PBEsol+DMFT run on Nb3Co2Al3 (P-62m) finished: maximum PM-phase persistent d-shell moment = 0.389 μB, largest instantaneous d-electron local moment = 1.752 μB, mass enhancement m*/m = 1.402
PBEsol+DMFT run on MoPt3 (P63/mmc) finished: maximum PM-phase persistent d-shell moment = 0.216 μB, largest instantaneous d-electron local moment = 1.800 μB, mass enhancement m*/m = 1.118
PBEsol+DMFT run on NiPdZn2As2 (P-4m2), under uniaxial strain of +1.5% in the [100] direction finished: maximum PM-phase persistent d-shell moment = 0.037 μB, largest instantaneous d-electron local moment = 0.953 μB, mass enhancement m*/m = 1.103
PBEsol+DMFT run on Z phase (TaCrN), +1% biaxial (100) strain at constant perpendicular cell length finished: maximum PM-phase persistent d-shell moment = 0.129 μB, largest instantaneous d-electron local moment = 1.885 μB, mass enhancement m*/m = 1.206
PBEsol+DMFT run on CuCN2 (Cmcm), with the lattice vectors of NiCN2 finished: maximum PM-phase persistent d-shell moment = 0.064 μB, largest instantaneous d-electron local moment = 0.563 μB, mass enhancement m*/m = 1.068
PBEsol+DMFT run on MnZnSi (P4/nmm) (remark: not the ground state) finished: maximum PM-phase persistent d-shell moment = 1.814 μB, largest instantaneous d-electron local moment = 2.513 μB
PBEsol+DMFT run on MnCo2Pb3 (Cmmm), with the lattice vectors of MnCo2Sn3 finished: maximum PM-phase persistent d-shell moment = 3.017 μB, largest instantaneous d-electron local moment = 3.253 μB
PBEsol+DMFT run on ScMnRhPt (F-43m) finished: maximum PM-phase persistent d-shell moment = 3.988 μB, largest instantaneous d-electron local moment = 4.078 μB
PBEsol+DMFT run on Ti6HfAl (P-6m2), -0.5% biaxial strain in the (0001) plane finished: maximum PM-phase persistent d-shell moment = 0.151 μB, largest instantaneous d-electron local moment = 1.673 μB, mass enhancement m*/m = 1.198
PBEsol+DMFT run on NbIr3 (Pm-3m) finished: maximum PM-phase persistent d-shell moment = 0.038 μB, largest instantaneous d-electron local moment = 1.691 μB, mass enhancement m*/m = 1.011
PBEsol+DMFT run on TaVN (P-3m1) finished: maximum PM-phase persistent d-shell moment = 0.143 μB, largest instantaneous d-electron local moment = 1.796 μB, mass enhancement m*/m = 1.162
PBEsol+DMFT run on full-Heusler MnNi2Al finished: maximum PM-phase persistent d-shell moment = 3.457 μB, largest instantaneous d-electron local moment = 3.626 μB
PBEsol+DMFT run on Mg2Co3Ga (R-3m), (0001) plane strained biaxially by +1% finished: maximum PM-phase persistent d-shell moment = 0.737 μB, largest instantaneous d-electron local moment = 1.514 μB, mass enhancement m*/m = 2.448
PBEsol+DMFT run on 1T-NiTe2 (P-3m1) finished: maximum PM-phase persistent d-shell moment = 0.069 μB, largest instantaneous d-electron local moment = 1.008 μB, mass enhancement m*/m = 1.133
PBEsol+DMFT run on MnCuPtAu (Pmmm), on the lattice of MnIrPtAu finished: maximum PM-phase persistent d-shell moment = 4.026 μB, largest instantaneous d-electron local moment = 4.105 μB
PBEsol+DMFT run on Sr2TiNbO6 (I4/m), with the lattice vectors of Sr2AlNbO6 finished: maximum PM-phase persistent d-shell moment = 0.145 μB, largest instantaneous d-electron local moment = 1.434 μB, mass enhancement m*/m = 1.201